Simulation summary

Formula & Space group & Functional & Remark & Change in relaxed volume from rev-vdW-DF2's [%] \\
\hline
θ-copper dialuminide & I4/mcm, #140 & optB88-vdW & - & 1.0 \\
CaF2-type nickel disilicide & - & r2SCAN+rVV10 & - & -3.3 \\
Nb (columbium) & - & RPBE & has imaginary modes & 3.4 \\
Ni (nickel) & - & optB88-vdW & - & 1.5 \\
C40 niobium disilicide & - & optB88-vdW & - & 1.4 \\